Computed values

A surface Zn atom (bonded to 4 O; 2.6 Å below the adsorbate-free surface's top heavy atom) beside the adsorbed product of the step O-H* + O-Mg(C5H5)* → (O)2Mg* + CpH (earlier: MgCp2 binds at O-H and loses Cp as CpH) on InGaZnO₄ (amorphous, 6.9 surface OH per nm²) (coverage 0.86 per nm²) was studied in r²SCAN ΔSCF on r²SCAN+rVV10 geometries (remark: its lab check passed, but had no case like this; one small patch, and a learned potential made the glass; the surface is metastable, as it has a lower form; its calibration, in a metal, may not carry over; the product may have lower forms), where its core-level Zn 2p3/2 binding energy (from the vacuum level of the adsorbate-free surface, calibrated to one measured line) equals 1026.35 eV.

Within HSE06 ΔSCF on r²SCAN+rVV10 geometries, a surface Zn atom (bonded to 3 O, and to O of the adsorbate; 1.4 Å below the adsorbate-free surface's top heavy atom; one of 2 alike) beside reacted acetylacetone (enol) (split into C5H7O2 (on Zn) and H (on O)) on hydroxylated wurtzite ZnO(0001) surface with 5.6 OH per nm² in bridge sites (coverage 0.92 per nm²) (remark: the slab has an unscreened polarization field; the slab's own field lowers the top's lines by roughly 0.2 eV against the substrate's; its calibration, in a metal, may not carry over; other products may be lower) is found to have a core-level Zn 2p3/2 binding energy (from the vacuum level of the adsorbate-free surface, calibrated to one measured line) of 1024.28 eV.